{"compound": "LaRh3Ga2", "space_group": "P6/mmm", "system": "(0001)-plane biaxial strain: +2%, cell clamped out of plane", "method": "PBEsol", "mean in-plane stress (negative in compression) [GPa]": 5.853}
{"compound": "WReS3Se", "space_group": "P3m1", "method": "PBEsol", "calculated energy band gap [eV]": 0.00}
{"compound": "Pd2Co7Sn3", "space_group": "P3m1", "method": "PET-OMat-S (machine-learned potential)", "remark": "without LO-TO splitting", "maximum zone-center phonon frequency (no LO-TO splitting) [cm^-1]": 251}
{"compound": "Cr2Te3", "space_group": "R-3", "method": "r2SCAN", "remark": "doubtful: it includes the strain energy of another functional's geometry", "enthalpy of formation [eV/atom]": -0.33}
{"compound": "In2GaAlS5O", "space_group": "Cm", "system": "-3.6% uniaxial strain along [010]", "method": "r2SCAN", "electron effective mass [m_0]": 0.21}
{"compound": "lithium nitride hydride (Li4NH)", "space_group": "I41/a", "method": "PBE+D3", "enthalpy of formation [eV/atom]": -0.55}
{"compound": "ordered YSc2.5Ga0.5N4", "space_group": "P4/mmm", "method": "r2SCAN", "enthalpy of formation [eV/atom]": -1.79}
{"compound": "ordered YTa0.5Nb0.5O4", "space_group": "C2", "system": "(100)-plane biaxial strain: -2.25%, cell clamped out of plane", "method": "LDA", "remark": "doubtful", "electron effective mass [m_0]": 1.92}